[transition-state theory on r²SCAN+rVV10] clean W(110), reaction [C4H9S]* + MoO2Br2 → Br* + [C4H9S]MoO2Br* at a full inhibitor layer of butanethiol (bound by BuSH → C4H9S* + ½ H2; 6.1 per nm²), less one molecule per cell,, lateral cell area 1.48 nm², under 10 Pa of gas (remark: not checked against measurements; from a constrained structure, not a true saddle; the reference layer relaxed to a lower form; the top may be a constrained point on the way into the layer; with estimated vibrations): log10 of the backward rate constant (s⁻¹) at 400 °C = -11.4, log10 of the reaction probability at 400 °C = -1.9
[rev-vdW-DF2//r²SCAN+rVV10] bare Ru(0001), reaction HfCp(NMe2)3 → C11H22HfN3* + H* (by C-H scission; HfCp(NMe2)3 = (cyclopentadienyl)tris(dimethylamido)hafnium) at a full inhibitor layer of butyl(dimethylamino)dimethylsilane (bound by SiMe2(nBu)(NMe2) → SiC8H20N* + ½ H2; 1.9 per nm²), 1.57 nm² cell (remark: not checked against measurements; the inhibitors move aside, over an unknown barrier): transition-state energy relative to the separated reactants = 0.80 eV, transition-state energy relative to the adsorbed state = 1.47 eV, transition-state destabilization by the inhibitor (positive if raised), inhibited minus uninhibited surface at their respective best sites = 3.13 eV
[rev-vdW-DF2//r²SCAN+rVV10] a-HfO2 with an OH site density of 6.7 sites/nm², bis(ethylcyclopentadienyl)ruthenium adsorbed on a full inhibitor layer of bis(dimethylamino)dimethylsilane (bound by SiMe2(NMe2)2 + H* → SiC4H12N* + C2H7N; 1.7 per nm²), less one molecule per cell,, 1.19 nm² supercell (remark: not checked against measurements; one patch of a glass that a learned potential made): adsorption energy of the intact molecule, negative when bound = -1.17 eV
[r²SCAN+rVV10] bare TiN(100), reaction CCTBA → Co2(CO)5(C6H10)* + CO* (CCTBA = dicobalt hexacarbonyl tert-butylacetylene) at a full inhibitor layer of butanethiol (bound by BuSH → C4H9S* + ½ H2; 5.6 per nm²), less one molecule per cell,, 1.78 nm² cell (remark: not checked against measurements; from a constrained structure, not a true saddle; its electronic state is in doubt; the reference layer relaxed to a lower form): transition-state energy relative to the adsorbed state = 4.88 eV